DFT results

Within r²SCAN ΔSCF, an O atom (of a hydroxyl; neighbours Ga at 1.97 Å (which has 5 O), In at 2.22 Å (6 O), In at 2.48 Å (6 O); H at 0.978 Å; 0.98 Å from the defect) at an O vacancy holding two H (charge +2; as one H on metal and a hydroxyl; the missing O was bonded to 2 In and 2 Zn; nearest metals Zn at 1.7 Å, Zn at 1.9 Å, In at 2.9 Å, In at 3.4 Å and Ga at 3.5 Å) in amorphous InGaZnO₄ generated with a cooling rate of 270 K/ps (remark: a learned potential made the glass; includes a lasting rearrangement of the glass; without the cell's charged background, about 0.2 eV higher per unit of positive charge) is found to have a core-electron binding energy shift ΔCEBE of O 1s from the O mean in the defect-free film of 1.52 eV.

An O atom (bonded to C and Al, and to Si of the surface) of intact adsorbed AlMe2(OiPr) on dehydrated amorphous SiO₂ with strained, exposed Si sites and 1.4 free OH/nm² (coverage 0.69 per nm²) was studied in PBEsol ΔSCF on r²SCAN+rVV10 geometries (remark: not checked against measurements; one small patch, and a learned potential made the glass; the surface is metastable, as it has a lower form; at best metastable, as a reacted form is lower), where its ΔEB(O 1s) relative to gas-phase Al(CH3)2(OiPr) (O bonded to C and Al) equals 1.97 eV.